Simulation summary

Ga2AlAs3 in Imm2 (on the lattice of Ga2AlP3) was studied in PET-OMat-S (machine-learned potential), where its lowest optical phonon frequency at Γ (imaginary shown as negative) equals 58.84 cm-1.
fluorite-type lutetium dihydride in No. 225 (+1% biaxial strain in the (111) plane, other dimensions held) was studied in CHGNet 0.3.0 (machine-learned potential), where its lowest optical phonon frequency at Γ (imaginary shown as negative) equals 494.0 cm-1.
Within PET-OMat-S (machine-learned potential), CoPdSi2Ge2 in No. 166 is found to have a lowest optical phonon frequency at Γ (imaginary shown as negative) of 76.80 cm-1.
Within DFT-LDA, CsKCa2As2 in No. 47 is found to have a lowest optical phonon frequency at Γ (imaginary shown as negative) of 10.23 cm-1.
Within PBE+D3(BJ), CdSnS2 in No. 160 (-0.75% uniaxial strain along [1-100]) is found to have a lowest optical phonon frequency at Γ (imaginary shown as negative) of 36.52 cm-1.
PbCdSTe in No. 160 was studied in PET-OMat-S (machine-learned potential), where its lowest optical phonon frequency at Γ (imaginary shown as negative) equals 53.68 cm-1.
Within MACE-MPA-0+D3(BJ) (machine-learned potential), In3GaAl2N6 in P3m1 is found to have a lowest optical phonon frequency at Γ (imaginary shown as negative) of 46.64 cm-1.
B2NP in No. 187 was studied in rVV10, where its lowest optical phonon frequency at Γ (imaginary shown as negative) equals -177.8 cm-1.
A two-dimensional crystal of niobium(IV) selenide was studied in GGA-PBE, where its lowest optical phonon frequency at Γ (imaginary shown as negative) equals 123.1 cm-1.
Pb2HfSnO6 in No. 25 was studied in MACE-MPA-0 (machine-learned potential), where its lowest optical phonon frequency at Γ (imaginary shown as negative) equals -61.96 cm-1.
Within GGA-PBEsol, ScGaAl2N4 in P-42m (at 5 GPa) is found to have a lowest optical phonon frequency at Γ (imaginary shown as negative) of 206.6 cm-1 and a one-third of the trace of the high-frequency dielectric tensor of 5.658.
Within MACE-MPA-0 (machine-learned potential), CsLiBi2O6 in R3 is found to have a lowest optical phonon frequency at Γ (imaginary shown as negative) of 85.98 cm-1.
Within rigid-ion Morse (force field), calcium zirconium trioxide in No. 156 (-2% biaxial strain in the (0001) plane) is found to have a lowest optical phonon frequency at Γ (imaginary shown as negative) of 175.5 cm-1.
GaAlP2 in P3m1 was studied in PW91, where its lowest optical phonon frequency at Γ (imaginary shown as negative) equals 90.92 cm-1.
Within GGA-PBE, wurtzite aluminium antimonide (+1% biaxial strain in the (11-20) plane, other dimensions held) is found to have a lowest optical phonon frequency at Γ (imaginary shown as negative) of 49.10 cm-1.
Within SevenNet-0 (machine-learned potential), SnSi3O8 in C2 is found to have a lowest optical phonon frequency at Γ (imaginary shown as negative) of 67.14 cm-1.
Within GGA-PBEsol, HgAs2O6 in No. 162 (+0.75% biaxial strain in the (0001) plane) is found to have a lowest optical phonon frequency at Γ (imaginary shown as negative) of 98.05 cm-1, a one-third of the trace of the high-frequency dielectric tensor of 5.115 and a mean long-wavelength refractive index of 2.262.
Within PET-OMat-S (machine-learned potential), RuFe3C4 in R3 is found to have a lowest optical phonon frequency at Γ (imaginary shown as negative) of 178.6 cm-1.
Within MACE-MPA-0 (machine-learned potential), Al3P2As in No. 156 is found to have a lowest optical phonon frequency at Γ (imaginary shown as negative) of 83.54 cm-1.
HfSiC2 in No. 156 was studied in PET-OMAD-S (machine-learned potential), where its lowest optical phonon frequency at Γ (imaginary shown as negative) equals 36.55 cm-1.
Within PET-MAD-S 1.6 (machine-learned potential), InBSb2 in No. 160 is found to have a lowest optical phonon frequency at Γ (imaginary shown as negative) of 50.61 cm-1.
Within PET-OMAD-S+D3(BJ) (machine-learned potential), W4Se5Te3 in No. 156 is found to have a lowest optical phonon frequency at Γ (imaginary shown as negative) of 20.22 cm-1.
hexagonal close-packed elemental cadmium (+2% biaxial strain in the (0001) plane) was studied in MACE-MPA-0 (machine-learned potential), where its lowest optical phonon frequency at Γ (imaginary shown as negative) equals 35.77 cm-1.
LiAgCu in No. 74 was studied in GGA-PBEsol, where its lowest optical phonon frequency at Γ (imaginary shown as negative) equals 46.97 cm-1.